RbAuHfTe3 (P-1) | HSE06 | theoretical smallest valence-to-conduction band separation at the same k-point 0.85 eV
NaGd3As2S2 (R-3m) | r²SCAN+rVV10 | E_f -1.88 eV atom⁻¹